Calculated properties

optB88-vdW run on NaLiTaNbO6 (space group C2) finished: atomic volume = 13.1 Å^3/atom
DFT-LDA run on SnBiSbTe4 (space group R3m) finished: atomic volume = 31.9 Å^3/atom